Simulation summary

WMnPt6 (space group P4/mmm), neutral Pt-site vacancy (V_Pt), under platinum-rich conditions by r2SCAN meta-GGA -> formation energy E_f 1.4 eV
orthorhombic BiSbSe3 (space group Pnma), neutral Sb-site vacancy (V_Sb), under antimony-rich conditions by r²SCAN+rVV10 -> formation energy E_f 2.1 eV